DFT-PBE predicts that TlCuO (space group Cmcm) (remark: doubtful: it relaxed to a cell whose proportions differ from the given one's by over 8%) has an atomic volume of 20.8 Å³ per atom.
PBE+U predicts that MnMgBO4 (space group Ccc2) has an E_f of -2.56 eV per atom.
PBE+D3(BJ) predicts that Zr2SSe3 (space group P3m1) has an atomic volume of 23.7 Å³ per atom.
AM05 predicts that ilmenite-type TiNiO3 has an effective mass of electrons of 2.21 m₀.
PBE+U gives V3AgYO8 (space group P3m1) a total magnetic moment per atom of 0.23 Bohr magnetons per atom.
DFT-PBE gives SiCO4 (space group P4/nbm) an E_f of -0.86 eV per atom.
SCAN gives Pb3Cd5Te8 (space group Cm) an effective mass of electrons of 0.23 m₀.
PET-OMAD-S (machine-learned potential) gives InPtLi2 (space group F-43m) an E_f of -0.55 eV per atom.
r2SCAN+rVV10 predicts that PdP6H12O4 (space group C2/m) has a density of 2.067 g cm⁻³, a nearest-neighbor distance averaged over all atoms of 1.466 Å, an a-axis lattice constant of 12.09 Å, a c lattice constant of 7.034 Å, a conventional unit cell angle β of 116.9 ° and an average distance from the P site to the atoms in its nearest-neighbour shell of 1.428 Å.
DFT-PBEsol gives CoMnO3 (space group R-3) (-1.6% biaxial strain in the (0001) plane) (remark: not the ground state) an a-axis lattice constant of 4.772 Å, a c lattice constant of 13.93 Å, a density of 5.872 g cm⁻³, a nearest-neighbor distance averaged over all atoms of 1.894 Å, a minimum first-shell distance around Mn of 1.877 Å and a longest Mn–X distance (X = first-shell neighbor) of 1.924 Å. In experiments on unstrained CoMnO3 (ilmenite, R-3), a = 4.933, c = 13.71 Å (298 K).
DFT-PBEsol predicts that SnRbCsI6 (space group F-43m) (+0.75% axial strain in the [111] direction) has an E_strained − E_unstrained of 0.129 meV per atom and a stress along the uniaxial loading direction (positive for tension) of 0.138 GPa.
PET-OMat-S (machine-learned potential) gives fluorite-type CuAl2 (remark: without LO-TO splitting) a highest Γ-point phonon frequency of 272 cm⁻¹.